Calculated properties

HSE predicts that ordered Cd$_{2}$Zr$_{0.75}$Ti$_{0.25}$O$_{4}$ (#3) has an onset of strong absorption (10 per μm) of 4.359 eV, a reflectance at 589 nm of 12.04 %, a refractive index at 589 nm of 2.063, an extinction coefficient at 589 nm of 0.000, a refractive index at 193 nm of 2.263 and an extinction coefficient at 193 nm of 0.809.
r²SCAN+rVV10 gives Ba2SnGe (Amm2) (remark: doubtful: it includes the strain energy of another functional's geometry) a formation energy of -0.79 eV/atom.